First-principles data

HCN(a) → CH(a) + N(a) on the Ru(0001) facet was studied in r2SCAN+rVV10//rev-vdW-DF2 (remark: the same calculation in rev-vdW-DF2 missed its lab check), where its activation energy (E_a) relative to the adsorbed reactant state equals 0.68 eV and its energy of the activated complex relative to the reactant in the gas phase equals -1.62 eV.
Within optB88-vdW//rev-vdW-DF2, the reaction MoCp(CO)2(NO)* → Mo(CO)2(NO)* + (Cp)* on Mo(111) (remark: the same calculation in rev-vdW-DF2 missed its lab check; it probably has a faster way to split) is found to have an activation energy (E_a) relative to the adsorbed reactant state of 0.71 eV and an energy of the activated complex relative to the reactant in the gas phase of -4.60 eV.
Within rev-vdW-DF2, CH2CH(CH2)O(a) → CH2CH(CH)O(a) + H(a) on the Rh(211) facet (remark: this method missed its lab check) is found to have an activation energy (E_a) relative to the adsorbed reactant state of 0.31 eV.
CH3OH(ads) → CH3(ads) + OH(ads) on hexagonal MoSi2(10-11) (Si termination) was studied in RPBE//rev-vdW-DF2 (remark: a structure isn't fully relaxed), where its activation energy (E_a) relative to the adsorbed reactant state equals 0.96 eV and its energy of the activated complex relative to the reactant in the gas phase equals 0.91 eV.
Within rev-vdW-DF2, SiC* dissociation to C* and Si* on Al3Ta(110) terminated by Al (remark: this method missed its lab check) is found to have an activation energy (E_a) relative to the adsorbed reactant state of 1.29 eV.
the reaction TaCp(CO)2* → Ta(CO)2* + (Cp)* on Si-terminated TaSi2(10-12) was studied in rev-vdW-DF2 (remark: this method missed its lab check; the surface itself rearranges; DFT didn't follow the whole path), where its activation energy (E_a) relative to the adsorbed reactant state equals 2.31 eV.
Within rev-vdW-DF2, loss of one H atom from adsorbed CH3NH2 to the surface, forming CH3NH* and H*, on Si-terminated CoSi2(111) (remark: this method missed its lab check) is found to have an activation energy (E_a) relative to the adsorbed reactant state of 0.92 eV and an energy of the activated complex relative to the reactant in the gas phase of -0.24 eV.
SiBrCH3* → SiCH3* + Br* on C49 TiSi2(021) (Si-terminated, a < c < b setting) was studied in rev-vdW-DF2 (remark: this method missed its lab check; the saddle is mainly another motion than the bond's breaking), where its activation energy (E_a) relative to the adsorbed reactant state equals 0.30 eV.
Within optB88-vdW//rev-vdW-DF2, the reaction CpH* → (Cp)* + H* on Ir(211) (remark: the same calculation in rev-vdW-DF2 missed its lab check) is found to have an activation energy (E_a) relative to the adsorbed reactant state of 0.82 eV and an energy of the activated complex relative to the reactant in the gas phase of -2.38 eV.
the reaction SiN* → N* + Si* on Ni/Si-terminated NiSi(111) was studied in rev-vdW-DF2 (remark: this method missed its lab check), where its activation energy (E_a) relative to the adsorbed reactant state equals 0.83 eV.
Within r2SCAN+rVV10//rev-vdW-DF2, H loss from CH3CH2CH* to give CH3CH2C* and H* on the N-terminated (10-11) facet of epsilon-TaN (remark: the same calculation in rev-vdW-DF2 missed its lab check) is found to have an activation energy (E_a) relative to the adsorbed reactant state of 0.37 eV.
Within optB88-vdW//rev-vdW-DF2, the reaction CH3C(O)CHC(CH2)O* → CH3C(CH)O* + CH2CO* on Cu(111) (remark: the same calculation in rev-vdW-DF2 missed its lab check; the top lies below the separated reactants or products) is found to have an activation energy (E_a) relative to the adsorbed reactant state of 1.29 eV.
Within r2SCAN+rVV10//rev-vdW-DF2, SiCl2CH2CHCH2(a) → CH2CHCH2(a) + SiCl2(a), CoSi(100), Co/Si termination (remark: the same calculation in rev-vdW-DF2 missed its lab check; the slab's lower magnetic state isn't used) is found to have an activation energy (E_a) relative to the adsorbed reactant state of 0.81 eV.
the reaction Ru(Me-amd)2(CO)* → Ru(Me-amd)2* + CO* on Ru/Si-terminated CsCl-type RuSi(110) (Me-amd: N,N'-dimethylacetamidinate) was studied in rev-vdW-DF2 (remark: this method missed its lab check), where its activation energy (E_a) relative to the adsorbed reactant state equals 1.20 eV.
Within RPBE//rev-vdW-DF2, CH3C(CH)CH(a) → CH3CCH(a) + CH(a), IrAl(110), Al/Ir termination is found to have an activation energy (E_a) relative to the adsorbed reactant state of 1.53 eV.